C16H22ORu (#2) / r2SCAN+rVV10 / electrons per atom (filled shells, Ru 4d): 6.8 / band centre from the valence band top (filled shells, Ru 4d): -1.65 eV / electrons per atom (filled shells, H 1s): 0.7 / band centre from the valence band top (filled shells, H 1s): -5.54 eV / electrons per atom (filled shells, C 2p): 2.9 / band centre from the valence band top (filled shells, C 2p): -5.00 eV
Ba6PdPt2Ag (#146) / r2SCAN / electrons per atom (filled shells, Ag 4d): 9.9 / band centre from the Fermi level (filled shells, Ag 4d): -4.98 eV
Cu3O4 (#14) / r2SCAN / electrons per atom (filled shells, Cu 3d): 9.1 / band centre from the Fermi level (filled shells, Cu 3d): -3.33 eV / electrons per atom (filled shells, O 2p): 5.0 / band centre from the Fermi level (filled shells, O 2p): -4.27 eV
Mo2Ni5Pt5 (C2/m) / r2SCAN / electrons per atom (filled shells, Mo 4d): 5.2 / band centre from the Fermi level (filled shells, Mo 4d): -3.63 eV / electrons per atom (filled shells, Ni 3d): 8.8 / band centre from the Fermi level (filled shells, Ni 3d): -1.80 eV / electrons per atom (filled shells, Pt 5d): 8.9 / band centre from the Fermi level (filled shells, Pt 5d): -4.23 eV
SrBi2B4O10 (P-1) / r2SCAN / electrons per atom (filled shells, Bi 6s): 1.8 / band centre from the valence band top (filled shells, Bi 6s): -7.87 eV / electrons per atom (filled shells, Bi 6p): 1.3 / band centre from the valence band top (filled shells, Bi 6p): -3.39 eV / electrons per atom (filled shells, B 2p): 1.1 / band centre from the valence band top (filled shells, B 2p): -5.20 eV
Rh2InSi2 (#139) / r2SCAN / electrons per atom (filled shells, Si 3p): 2.6 / band centre from the Fermi level (filled shells, Si 3p): -5.39 eV
BaSr2(BO3)2 (#12) / r2SCAN / electrons per atom (filled shells, Ba 5p): 5.9 / band centre from the valence band top (filled shells, Ba 5p): -10.85 eV / electrons per atom (filled shells, B 2p): 1.1 / band centre from the valence band top (filled shells, B 2p): -4.05 eV / electrons per atom (filled shells, O 2p): 5.1 / band centre from the valence band top (filled shells, O 2p): -2.40 eV
CoRh5Al6 (#71) / r2SCAN / electrons per atom (filled shells, Co 3d): 8.0 / band centre from the Fermi level (filled shells, Co 3d): -2.21 eV / electrons per atom (filled shells, Rh 4d): 8.5 / band centre from the Fermi level (filled shells, Rh 4d): -3.52 eV / electrons per atom (filled shells, Al 3p): 2.1 / band centre from the Fermi level (filled shells, Al 3p): -4.69 eV
C26H18Br2N2Ni (#2) / r2SCAN+rVV10 / electrons per atom (filled shells, N 2p): 3.2 / band centre from the valence band top (filled shells, N 2p): -5.51 eV / electrons per atom (filled shells, H 1s): 0.7 / band centre from the valence band top (filled shells, H 1s): -5.66 eV / electrons per atom (filled shells, Ni 3d): 8.6 / band centre from the valence band top (filled shells, Ni 3d): -1.29 eV
Rh4SiB (#15) / r2SCAN / electrons per atom (filled shells, Rh 4d): 8.3 / band centre from the Fermi level (filled shells, Rh 4d): -2.80 eV / electrons per atom (filled shells, Si 3p): 2.6 / band centre from the Fermi level (filled shells, Si 3p): -4.46 eV / electrons per atom (filled shells, B 2p): 2.3 / band centre from the Fermi level (filled shells, B 2p): -4.33 eV
ZnNi2WO6 (#146) / r2SCAN+U / electrons per atom (filled shells, Zn 3d): 9.9 / band centre from the valence band top (filled shells, Zn 3d): -4.71 eV / electrons per atom (filled shells, Ni 3d): 8.2 / band centre from the valence band top (filled shells, Ni 3d): -2.61 eV / electrons per atom (filled shells, W 5d): 3.0 / band centre from the valence band top (filled shells, W 5d): -5.04 eV
Ac3AgSiS7 (#173) / r2SCAN / electrons per atom (filled shells, Ag 4d): 9.8 / band centre from the valence band top (filled shells, Ag 4d): -3.32 eV / electrons per atom (filled shells, Ac 6d): 1.7 / electrons per atom (filled shells, Ac 5f): 0.5 / band centre from the valence band top (filled shells, Ac 5f): -2.49 eV / electrons per atom (filled shells, Si 3p): 2.2